With r2SCAN+rVV10 on rescaled PBEsol geometries, we obtain for triangular 15-atom Ir islands on the (111) surface of Ir [Fm-3m] (unreconstructed, one layer high on the crystal's own sites, 6×6 cell, one bounded by A steps (square microfacets) and one by B steps (triangular microfacets)) (remark: not checked against measurements; includes the corners and the periodic images) an energy of the A-step island minus the B-step island's of 1152 meV and an energy of the A-step island minus the B-step island's (per atomic spacing of perimeter) of 70.1 meV.